DFT results

interstitial O$_{2}$ in a-In$_{2}$O$_{3}$ (at a site beside a void where it rests at charge 0 as a triplet O2 molecule, with O bonded to In at 2.50 Å, and O bonded to no metal) was studied in r2SCAN meta-GGA (remark: a learned potential made the glass; not checked against measurements, and a related check on crystals missed; one site in one model), where its (0/-) acceptor level below the conduction band equals 1.05 eV.
CH$_{2}$F$_{2}$ adsorbate on non-crystalline Al$_{2}$O$_{3}$ with an areal density of 7.2 OH groups per nm² (coverage 0.90 per nm², intact) was studied in RPBE-D3//r2SCAN+rVV10 (remark: not checked against measurements; one small patch, and a learned potential made the glass; the surface is metastable, as it has a lower form), where its adsorption energy, defined as E(adsorbate/surface) − E(surface) − E(free adsorbate) equals -0.39 eV.
Within r2SCAN+rVV10//rev-vdW-DF2, Al(CH$_{3}$)$_{2}$F on the Al-terminated (110) surface of Al$_{3}$Ta (remark: the same calculation in rev-vdW-DF2 missed its lab check on binding energies) is found to have an adsorption Gibbs free energy ΔG$_{ads}$(T, p) at T = 200 °C and p = 10 Pa, harmonic approximation of -0.41 eV, an adsorption Gibbs free energy ΔG$_{ads}$(T, p) at T = 300 °C and p = 10 Pa, harmonic approximation of -0.13 eV and an adsorption Gibbs free energy ΔG$_{ads}$(T, p) at T = 400 °C and p = 10 Pa, harmonic approximation of 0.16 eV.
Within r2SCAN+rVV10, a surface Ru atom (bonded to H, 6 Al and 4 Ru, and to C of the adsorbate; 0.1 Å above the adsorbate-free surface's top heavy atom) beside reacted SiHMe3 (split into C2H6Si (on Ru), H (on Ru) and CH3 (on Ru)) on bare (110) face of RuAl (coverage 1.00 per nm²) (remark: other products may be lower) is found to have a d(Ru–H) of 1.85 Å, a smallest bonded Ru–Al distance of 2.57 Å, a longest Ru–Al bond length of 2.68 Å, a shortest Ru–Ru bond of 2.82 Å, an upper end of the Ru–Ru bond-length range of 3.07 Å and a Ru–C bond length to the adsorbate of 2.35 Å.
The reaction O-[C3H9Si]* + InMe3 → O-InMe2* + [C3H9Si]Me (InMe3 = trimethylindium) at a full inhibitor layer of (dimethylamino)trimethylsilane (bound by SiMe3(NMe2) + H* → SiC3H9* + C2H7N; 2.8 per nm²) on OH-terminated amorphous SiO$_{2}$ (4.1 OH nm⁻²) (1.45 nm² cell, gas at 10 Pa) was studied in transition-state theory on rev-vdW-DF2//r2SCAN+rVV10 (remark: not checked against measurements; one patch of a glass that a learned potential made; the slab has a lower form; with estimated vibrations), where its log k (base 10, k in s⁻¹) for the surface reaction from the adsorbed state at 250 °C equals -10.6.
A freestanding 1.09-nm-thick (110)-oriented thin film of Ir [Fm$\bar{3}$m] (8 atomic layers) was studied in r2SCAN meta-GGA (remark: not checked against measurements; magnetic here, unlike the bulk, perhaps spuriously), where its energy per atom relative to the bulk crystal at 0 K equals 0.504 eV per atom and its excess energy per unit nominal surface area at 0 K equals 3.08 J/m².
Within PBE0-D3(BJ)//ωB97X-D3(BJ), the gas-phase dissociative ionization e⁻ + AsH2(tBu) → AsH2 + tBu⁺ + 2 e⁻ (remark: not checked against measurements) is found to have a thermochemical reaction threshold ΔE(0 K) of 9.02 eV.
An O atom (bonded to 3 In and 1 Zn at 1.92 to 2.26 Å) in amorphous InZnO_x (In/Zn = 1/1) (defect-free, quenched sample 4) was studied in LAK on r2SCAN geometries (remark: such values missed their lab check; a learned potential made the glass; the sign means little, as η is near 1), where its ¹⁷O quadrupolar coupling constant C_Q equals -1.58 MHz.
Within r2SCAN+rVV10, the reaction NH2* + OctSH → C8H17S* + NH3 (OctSH = 1-octanethiol) on amorphous Si$_{3}$N$_{4}$ with 4.3×10¹⁴ cm⁻² NH$_{2}$ and 4.3×10¹⁴ cm⁻² NH (2.33 nm² cell) (remark: not checked against measurements; its edge-sharing tetrahedra may be unusually reactive; one patch of a glass that a learned potential made; the slab has a lower form) is found to have a reaction energy to the adsorbed products, relative to the separated reactants of -0.95 eV, a ΔE, separated reactants → separated products of -0.42 eV and an energy required to desorb the gaseous product of 0.53 eV.
An O atom (neighbours Ga at 1.83 Å (which has 4 O), Ga at 1.93 Å (5 O), Ga at 1.99 Å (5 O); 2.71 Å from the defect) at an O vacancy (charge +2; the missing O was bonded to 1 In and 2 Ga; nearest metals In at 2.0 Å, Ga at 2.7 Å, Ga at 3.0 Å, Ga at 3.2 Å and Ga at 3.7 Å) in amorphous InGaZnO4 of low density (4.75 g/cm³) was studied in LAK on r2SCAN geometries (remark: such values missed their lab check; a learned potential made the glass; includes a lasting rearrangement of the glass), where its ¹⁷O quadrupolar coupling constant C_Q equals 3.44 MHz and its quadrupolar asymmetry equals 0.66.
Within scalar-relativistic r2SCAN, the rubidium–mercury neutral-atom pair in isolation (lowest electronic state found, positive if the Hg end is positive) is found to have an electric dipole moment at an internuclear distance of 0.8 Å of -5.00 D, an electric dipole moment at an internuclear distance of 0.9 Å of -4.54 D, an electric dipole moment at an internuclear distance of 1 Å of -4.61 D, an electric dipole moment at an internuclear distance of 1.1 Å of -4.90 D, an electric dipole moment at an internuclear distance of 1.2 Å of -5.30 D and an electric dipole moment at an internuclear distance of 1.3 Å of -5.72 D.
Within r2SCAN meta-GGA, Rb$_{2}$Au$_{3}$ [Immm] (r2SCAN structure, axes a < b < c) is found to have a specific Sharvin conductance, (001) plane of 0.101 ×10¹⁵ S/m², a specific Sharvin conductance, (100) plane of 0.256 ×10¹⁵ S/m², a specific Sharvin conductance, (010) plane of 0.266 ×10¹⁵ S/m², a specific Sharvin conductance, (110) plane of 0.306 ×10¹⁵ S/m², a specific Sharvin conductance, (101) plane of 0.247 ×10¹⁵ S/m² and a specific Sharvin conductance, (011) plane of 0.250 ×10¹⁵ S/m².
The reaction O-H* + Ru(EtCp)(NC4H4) → O-Ru(EtCp)* + pyrrole (Ru(EtCp)(NC4H4) = (ethylcyclopentadienyl)(pyrrolyl)ruthenium) on OH-terminated amorphous TiO$_{2}$ (4.1 OH nm⁻²) (1.46 nm² cell, gas at 10 Pa) was studied in transition-state theory on HSE06-D3(BJ)//r2SCAN+rVV10 (remark: not checked against measurements; one patch of a glass that a learned potential made; with estimated vibrations), where its Arrhenius desorption energy E$_{des}$ of the gaseous product, T = 250 °C equals 0.82 eV and its lg(k$_{des}$/s⁻¹) for gaseous product desorption, T = 250 °C equals 8.4.
The etch step *PtF3 + *F → PtF4(g) (the Pt is an adatom, and takes F from the terrace) on Pt(111) with 8.4 F per nm² on its terrace (1.07 nm² cell) was studied in RPBE//r2SCAN+rVV10 (remark: not checked against measurements; a higher saddle may lie on the way; the open-shell product is less sure), where its overall activation barrier including product desorption (maximum energy increase from any state to a subsequent one) equals 0.50 eV.
Within HSE06 hybrid DFT, a Ti atom occupying a W lattice site in 2H-WSe$_{2}$ (remark: less sure for a partly filled d or f shell; this method missed its lab check) is found to have a (-/2-) double acceptor level above the valence band of 0.81 eV and a (-/2-) double acceptor level below the conduction band of 0.70 eV.
A surface Co atom (bonded to 9 Co, and to C of the adsorbate; 0.1 Å above the adsorbate-free surface's top heavy atom; one of 2 alike) beside intact adsorbed aniline on bare Co(0001) (coverage 1.19 per nm²) was studied in r2SCAN ΔSCF on r2SCAN+rVV10 geometries (remark: its lab check passed, but had no case like this; about the mean of a spin-split line), where its cobalt 2p3/2 core-electron binding energy shift (ΔCEBE) from the same level in the substrate equals -0.07 eV, its initial-state contribution to the Co 2p3/2 core-level shift relative to the substrate peak equals -0.10 eV and its final-state component of the Co 2p3/2 CLS (referenced to the substrate line) equals 0.03 eV.
Within r2SCAN with half a core hole, an O atom (neighbours Ga at 1.86 Å (which has 5 O), Zn at 1.96 Å (4 O), In at 2.08 Å (6 O); 2.16 Å from the defect) at an O vacancy (charge +2; the missing O was bonded to 2 In and 1 Ga; nearest metals In at 2.2 Å, In at 2.5 Å, Ga at 3.0 Å, Ga at 3.1 Å and In at 3.3 Å) in a-In–Ga–Zn–O with cation ratio In:Ga:Zn = 3:1:2 (1 eV broadening, energy scale calibrated to ZnO's measured peak) (remark: such values missed their lab check; a learned potential made the glass; includes a lasting rearrangement of the glass) is found to have an onset energy of the oxygen K-edge NEXAFS spectrum at the 0.25 Mb level of 531.51 eV, a centroid energy of the O K-edge absorption spectrum between 528 and 548 eV of 538.63 eV, an E$_{peak}$ (O K-edge XAS, peak 1 of 2) of 535.9 eV and an O K-edge absorption peak energy (2nd of 2 peaks) of 540.1 eV.
The reaction Ru(tmm)(CO)3 → Ru(tmm)(CO)2* + CO* (Ru(tmm)(CO)3 = tricarbonyl(trimethylenemethane)ruthenium) at a full inhibitor layer of butanal (bound by butanal → C4H7O* + ½ H2; 3.8 per nm²) on bare Ru(0001) (1.57 nm² cell) was studied in optB88-vdW//r2SCAN+rVV10 (remark: not checked against measurements; the inhibitors move aside, over an unknown barrier; the top may be a constrained point on the way into the layer), where its saddle-point energy relative to the isolated reactants equals 1.17 eV and its increase in TS energy caused by the inhibitor, relative to the uninhibited surface, each at its best site equals 4.32 eV.
the formation of [Hf(C$_{2}$H$_{3}$O$_{2}$)(OH)$_{5}$]²⁻ from [Hf(OH)$_{6}$]²⁻ and C$_{2}$H$_{4}$O$_{2}$ in aqueous solution with release of H$_{2}$O (ligand, in any protonation state: acetate) was studied in DLPNO-CCSD(T)/CBS//B3LYP-D4 plus ωB97M-V/SMD solvation with no outer waters (remark: not checked against measurements, and ωB97M-V/SMD's mean absolute error on binding constants is 8.1 log units), where its logarithmic equilibrium constant log K at 25 °C equals 5.9.
gaseous Rh(allyl)(CO)2 (name: (allyl)dicarbonylrhodium) was studied in ωB97M-V without VV10//ωB97X-D3(BJ) (remark: not checked against measurements), where its isotropic static electronic polarizability equals 15.0 Å^3.
The band of the rock of CH3 bonded to C (mixed with the twist of CH2 bonded to C and Zn; wag of CH2 bonded to C and Zn; the lower in wavenumber of 2 such; 2 modes per cell) at the reacting site after the step O-H* + ZnEt2 → O-ZnEt* + C2H6 on hydroxylated m-HfO$_{2}$($\bar{1}$11) with 2.3 terminal and 2.3 bridging OH groups per nm² (1.3 nm² cell) was studied in rev-vdW-DF2 (remark: such values missed their lab check in r2SCAN+rVV10; the product may have lower forms), where its intensity-weighted band centre (harmonic) equals 917 1/cm.
O$_{3}$ on the bare GaN(10$\bar{1}$0) surface (coverage 1.01 per nm², intact) was studied in RPBE-D3//r2SCAN+rVV10 (remark: not checked against measurements; at best metastable, as a reacted form is lower in r2SCAN+rVV10), where its adsorption energy, defined as E(adsorbate/surface) − E(surface) − E(free adsorbate) equals -2.04 eV.
Sr-substituted polar orthorhombic Hf$_{0.5}$Zr$_{0.5}$O$_{2}$ with Sr on 3.12% of cation sites and 1.56% of the O sites vacant to compensate it ((001) film at -3% biaxial strain, one quasi-random Zr16Hf15SrO63 cell, single domain, axis 1 the long one and 3 along the polarization as counted from fluorite) was studied in DFT (PBEsol) (remark: not checked against measurements), where its piezoelectric modulus e$_{31}$ equals -0.45 C m⁻², its piezoelectric modulus e$_{32}$ equals -1.89 C m⁻², its piezoelectric modulus e$_{15}$ equals 0.04 C m⁻² and its piezoelectric modulus e$_{24}$ equals 0.83 C m⁻².
Within ωB97X-D3(BJ), gaseous IrMe(CO)2 (name: dicarbonyl(methyl)iridium) is found to have a min. Ir-C distance (centre to ligand) of 1.788 Å, a longest centre–ligand distance r$_{max}$(Ir–C) of 2.062 Å, a narrowest C–Ir–C angle of 91 deg and a ∠(C–Ir–C)_max of 171 deg.